First-principles data

| Crystal | System | Method | Remark | Result |
|---|---|---|---|---|
| clean Al(111) | reaction WCl4* → WCl3* + Cl* (further dissociation; following WCl5 → WCl4* + Cl*; the grafted W is bonded to four Al of the surface), lateral cell area of 1.10 nm² | transition-state theory on rev-vdW-DF2//r²SCAN+rVV10 | not checked against measurements; a lower path may exist; the saddle may be that of another motion | log10 of the rate coefficient for crossing the barrier, in s⁻¹, at 100 °C 6.2; log10 of the rate coefficient for crossing the barrier, in s⁻¹, at 200 °C 7.8; log10 of the rate coefficient for crossing the barrier, in s⁻¹, at 300 °C 8.8; log10 of the rate coefficient for crossing the barrier, in s⁻¹, at 400 °C 9.5 |
| dissociation of adsorbed AlF2I into AlF2* and I* on Al-terminated NiAl(100) | - | optB88-vdW//rev-vdW-DF2 | the same calculation in rev-vdW-DF2 missed its lab check | Ea from the adsorbed reactant 0.16 eV; transition-state level on the energy profile, with the gas-phase reactant as zero -2.81 eV |
| TiN(111), with a full layer of NH in the places of the next N | O atom (in CO2; bonded to C, and to 3 Ti of the surface) of reacted CO2 (turned into CHNO2 (with NH from the slab, on Ti)), coverage 1.08 per nm² | RPBE ΔSCF on r²SCAN+rVV10 geometries | its lab check passed, but had no case like this; an idealized termination; other products may be lower | O 1s binding energy (referenced to the Fermi level, calibrated to one measured line) 531.46 eV |
| GaN(10-10), with one NH2 on each top Ga and one H on each top N | reaction N-H* + InMe3 → N-InMe2* + CH4 (first ligand exchange), 0.99 nm² cell | rev-vdW-DF2//r²SCAN+rVV10 | not checked against measurements | ΔE_ads of the pre-reaction complex (negative when bound) -0.90 eV; E(separated products) − E(separated reactants) -0.96 eV; overall reaction energy at the most favourable site found (isolated reactants → isolated products) -1.65 eV; E(adsorbed products before desorption) − E(separated reactants) -1.15 eV; ΔE for desorption of the volatile product 0.19 eV |
| the reaction Al(C2H5)3* → Al(C2H5)2* + C2H5* on Al/Co-terminated CoAl(110) precovered with 2.2 CH2CHCH2 per nm² | 0.91 nm² cell | RPBE//rev-vdW-DF2 | an adsorbed state may be short-lived; no saddle, as the path falls straight to the products; the reactant is unbound in this method, so this means little | energy of the highest point on the proposed path relative to the adsorbed reactant 0.42 eV |
| bare β-Si3N4(0001) | Cl atom (bonded to N of the surface) of reacted ClF3 (split into Cl (on N) and 3 × F (on Si)), coverage 0.67 per nm² | r²SCAN on r²SCAN+rVV10 geometries | the surface is metastable, as it has a lower form; other products may be lower; less sure, as electrons probably drifted into a level that the hole pulls down | Bader charge on Cl in the core-hole state, including the charge of the hole 0.40 e; adsorbate's uptake of Bader electrons in response to core ionisation (overstates the charge transfer) 0.61 |
| amorphous oxide with a metal composition of In:Ga:Zn = 2:1:2 | In atom (neighbours O at 2.08, 2.26, 2.27, 2.28 and 2.31 Å; H at 1.83 Å; nearest metal Ga at 3.22 Å; 1.83 Å from the defect) at interstitial H (charge -1; as H on metal; nearest metals In at 1.8 Å, In at 2.2 Å, Ga at 2.7 Å, Zn at 2.8 Å and Ga at 2.9 Å) | r²SCAN | not checked against measurements; a learned potential made the glass; usually not the lowest form at this charge; without the cell's charged background, about 0.2 eV higher per unit of positive charge; with the core hole its sign may differ | initial-state In 1s core-level shift (CLS) from the mean In binding energy in the defect-free film 0.08 eV; defect-induced initial-state shift in the In 1s binding energy of the same atom -0.45 eV |
| cyclo[C(CH)CCCCH(O)]* → CHC(C)CH(O)CC* on Ir(100) | - | rev-vdW-DF2 | - | length of the breaking C-C bond at the TS 2.23 Å; rigid-slab imaginary frequency at the first-order saddle point, given as a positive number 403 1/cm; Bader charge on the adsorbate in the transition state (net) -1.38 e; ΔE_ZPE‡ for the forward reaction -0.07 eV |